Simulation summary

C* on Ir(211) with 3.7 pre-adsorbed CHC* per nm² (supercell area of 1.09 nm²) was studied in rev-vdW-DF2 (remark: the search may have missed a lower arrangement of the layer), where its net Bader charge of the adsorbate equals -0.49 e, its ΔΦ$_{ads}$ equals 0.03 eV and its harmonic ν$_{max}$ of the adsorbate equals 624 1/cm.
CH2C(O)CHCCH adsorbed on Al/Ru-terminated RuAl(110) was studied in rev-vdW-DF2, where its net Bader charge of the adsorbate equals -1.72 e, its work function change upon adsorption at one adsorbate per 1.01 nm² equals -0.44 eV and its harmonic ν$_{max}$ of the adsorbate equals 3105 1/cm.
atomic N adsorbed on Mo(110) precovered with 8.9 Cl per nm² (1.12 nm² cell) was studied in rev-vdW-DF2 (remark: the layer rearranges into a higher form than its reference, and a lower one may exist), where its net Bader charge of the adsorbate equals -1.36 e, its ΔΦ$_{ads}$ equals 0.14 eV and its harmonic ν$_{max}$ of the adsorbate equals 664 1/cm.
Hf(NMe2)4 adsorbed on AlN(10-10), with one F on each top Al and one H on each top N (coverage 1.08 per nm², intact) was studied in r²SCAN+rVV10, where its net Bader charge of the adsorbate equals 0.10 e and its shift in the local vacuum level above the surface upon adsorption equals -1.28 eV.
Within rev-vdW-DF2, H2 adsorbed on Si-terminated NiSi2(111) precovered with 7.8 Cl per nm² (1.15 nm² cell) is found to have a net Bader charge of the adsorbate of 0.00 e, a ΔΦ$_{ads}$ of 0.00 eV and a harmonic ν$_{max}$ of the adsorbate of 4291 1/cm.
Within rev-vdW-DF2, NiCp(NO) adsorbed on Ni/Si-terminated NiSi(111) precovered with 1.9 (Cp) per nm² (supercell area of 1.54 nm²) is found to have a net Bader charge of the adsorbate of -2.11 e, a ΔΦ$_{ads}$ of -0.01 eV and a harmonic ν$_{max}$ of the adsorbate of 3150 1/cm.
Mo(CO)6 adsorbed on amine-functionalized monoclinic HfO2(001) with bridging NH2 and bridging OH at 3.8 and 3.8 per nm², respectively (coverage 0.95 per nm², intact) was studied in r²SCAN+rVV10 (remark: the surface is metastable, as it has a lower form), where its net Bader charge of the adsorbate equals -0.03 e and its shift in the local vacuum level above the surface upon adsorption equals -0.12 eV.
Within rev-vdW-DF2, HCOO on Me-amd-precovered Ru(10$\bar{1}$5) (2.4 Me-amd/nm²) (1.69 nm² cell, Me-amd: N,N'-dimethylacetamidinate) is found to have a net Bader charge of the adsorbate of -0.66 e, a ΔΦ$_{ads}$ of 0.03 eV and a harmonic ν$_{max}$ of the adsorbate of 2881 1/cm.
Within rev-vdW-DF2, RhCl(PF3)2 adsorbed on the Rh(111) surface precovered with 10.2 × 10^14 O atoms/cm² (1.57 nm² cell) is found to have a net Bader charge of the adsorbate of 0.18 e, a ΔΦ$_{ads}$ of -0.40 eV and a harmonic ν$_{max}$ of the adsorbate of 884 1/cm.
Within r²SCAN+rVV10, SiMe2(NMe2)2 adsorbed on fluorinated rutile TiO2(110), with 5.2 terminal F and 5.2 bridging F per nm² (molecular adsorption, coverage 0.87 nm⁻²) (remark: the gap nearly closes, so it's sensitive to the cell and method; the surface is metastable, as it has a lower form) is found to have a net Bader charge of the adsorbate of 0.73 e, a shift in the local vacuum level above the surface upon adsorption of -2.45 eV and an unsigned net spin moment of the adsorbate by Hirshfeld population analysis of 0.71 μ_B.
Within rev-vdW-DF2, CH$_2$CHC on η2-CuAl(001), Al/Cu termination, axes chosen so that b < c < a is found to have a net Bader charge of the adsorbate of -2.04 e, a work function change upon adsorption at one adsorbate per 1.23 nm² of 0.06 eV and a harmonic ν$_{max}$ of the adsorbate of 2965 1/cm.
SiCH3 adsorbed on Co/Si-terminated CoSi(100) precovered with 6.8 N per nm² (1.17 nm² cell) was studied in rev-vdW-DF2 (remark: the surface itself rearranges; the layer rearranges into a lower form than its reference; may include a further rebuilding of the surface), where its net Bader charge of the adsorbate equals 0.46 e, its ΔΦ$_{ads}$ equals -0.35 eV and its harmonic ν$_{max}$ of the adsorbate equals 3034 1/cm.
Within r²SCAN+rVV10, CF$_2$ on the clean WC(0001) surface, W-terminated (molecular adsorption, coverage 1.14 nm⁻²) (remark: at best metastable, as a reacted form is lower in r2SCAN+rVV10) is found to have a net Bader charge of the adsorbate of -1.04 e and a change in work function on adsorption (ΔΦ) of 0.08 eV.
CH3CH(CH3)O adsorbed on Si/Ti-terminated Ti5Si3(0001) was studied in rev-vdW-DF2 (remark: the program warned about an electronic state), where its net Bader charge of the adsorbate equals -0.71 e, its work function change upon adsorption at one adsorbate per 1.44 nm² equals -0.67 eV and its harmonic ν$_{max}$ of the adsorbate equals 3012 1/cm.